Simulation summary

Compound, Symmetry, System, Functional, Remark, Result
TaSe4, P4/mcc, -, PET-OMAD-S (machine-learned potential), -, V/N 22.0 Å³/atom
SiGe, Fmmm, -, r2SCAN, -, lowest optical phonon frequency at Γ (imaginary shown as negative) 115.0 cm⁻¹
GeSiCSn, R3m, -, LDA, without LO-TO splitting, ω_max(Γ) 732 cm⁻¹
Ba2LuPO6, Fm-3m, +0.8% biaxial strain in the (001) plane, PET-MAD-S 1.6 (machine-learned potential), -, V/N 12.7 Å³/atom
Y2PTe, R-3m, -, HSE06, -, V/N 25.6 Å³/atom
RbNbO3, P4mm, -, r2SCAN, -, highest phonon frequency at q = 0 for the cell used in the calculation 899.1 cm⁻¹
TiMoN, P31m, -, PBEsol+DMFT, -, largest screened d-shell local moment in the paramagnetic phase 0.100 μB; max. instantaneous d moment 1.743 μB; quasiparticle mass renormalization 1.157
TaPt, P4/nmm, -, EAM (force field), doubtful: it relaxed to a cell whose proportions differ from the given one's by over 8%, lowest optical phonon frequency at Γ (imaginary shown as negative) 91.35 cm⁻¹
In4C2SSe, I-4, -, PBEsol, -, C13 67.31 GPa; C33 108.0 GPa; C44 51.35 GPa; Poisson's ratio (Hill) 0.308; polycrystalline longitudinal sound velocity 4.725 km s⁻¹; polycrystalline shear wave velocity 2.490 km s⁻¹
InBiTe2, R3m, -, PET-MAD-S 1.6 (machine-learned potential), -, lowest optical phonon frequency at Γ (imaginary shown as negative) 36.38 cm⁻¹; average κ_L at 300 K 0.662 W/m-K; lattice thermal conductivity κ_⊥ (normal to c) at 300 K 0.694 W/m-K; c-axis lattice thermal conductivity at 300 K 0.600 W/m-K; mean κ_lat of the monoisotopic crystal at T = 300 K 0.663 W/m-K
KBSiS4, I-4, -, DD-RSH-CAM, -, calculated minimum direct band gap 5.368 eV
Ba2ZrTiO6, Fm-3m, -1.5% uniaxial strain along [111], optB88-vdW, -, calculated minimum direct band gap 2.196 eV
KNO3-III, -, +1% biaxial strain in the (10-10) plane, PBEsol, -, calculated minimum direct band gap 2.965 eV
KLuTe2, R-3m, -, PBEsol, -, V/N 33.2 Å³/atom
LiCo2GaSe4, I-42m, -, r2SCAN, -, lowest optical phonon frequency at Γ (imaginary shown as negative) 85.95 cm⁻¹
K2Li4BiSb, Pmm2, -0.75% uniaxial strain along [001], MACE-MPA-0 (machine-learned potential), -, lowest optical phonon frequency at Γ (imaginary shown as negative) 59.77 cm⁻¹
GaAl3AsSb3, R3m, +3% uniaxial strain along [1-100], PET-OMat-S+D3(BJ) (machine-learned potential), -, lowest optical phonon frequency at Γ (imaginary shown as negative) 35.57 cm⁻¹
BaHfP2O8, P-3m1, +1.5% biaxial strain in the (0001) plane, r2SCAN, -, V/N 15.3 Å³/atom
Ca4Po3Te, Pm-3m, -, PBEsol, -, heat of formation -1.45 eV per atom
ZrTaP, P-62m, -, LDA, -, DOS near E_F (about ±0.2 eV) 0.854 states/eV per atom
YAuO2, P6_3/mmc, -, LDA+U, -, lowest optical phonon frequency at Γ (imaginary shown as negative) 25.54 cm⁻¹; mean high-frequency relative permittivity 5.849; direction-averaged n(0) 2.418; birefringence (n_e − n_o) -0.167
NaLiCdO2, C2/m, -, HSE06, -, calculated minimum direct band gap 2.450 eV
GaAlIn3BAs6, Cm, -, r2SCAN, -, heat of formation -0.26 eV per atom
TiMo5, Cmmm, -, optPBE-vdW, -, V/N 15.9 Å³/atom
VWSb4, Cm, -, r2SCAN, -, calculated bandgap 0.00 eV
Cu5Sn, C2/m, -, PET-OMAD-S (machine-learned potential), -, heat of formation 0.02 eV per atom
Ga3Al3Sb4As2, P3m1, -, r2SCAN, -, effective mass of electrons 0.12 m_0
Ag4Al, I4/m, -, PET-OMAD-S (machine-learned potential), -, G_Hill 21.20 GPa; aggregate Young's modulus Y (VRH) 59.79 GPa; C11 155.5 GPa; C12 69.84 GPa; C13 106.3 GPa; C33 123.2 GPa
Ti3TaNb2W3Al3, Imm2, +2% biaxial strain in the (001) plane, r2SCAN, -, energy relative to the unstrained structure 7.692 meV/atom; mean in-plane stress σ_∥ (positive = tensile) 3.921 GPa
Ta2W2Mo, C2/m, -, vdW-DF-C09, -, DOS near E_F (about ±0.2 eV) 0.488 states/eV per atom
GeSi5C2, Pmm2, +2.4% uniaxial strain along [100], r2SCAN, without LO-TO splitting, ω_max(Γ) 659 cm⁻¹
InLaPt2Al2, P-3m1, -, SevenNet-l3i5 (machine-learned potential), -, G_Hill 23.96 GPa; aggregate Young's modulus Y (VRH) 66.55 GPa; C11 158.9 GPa; C12 104.2 GPa; C13 76.43 GPa; C33 106.3 GPa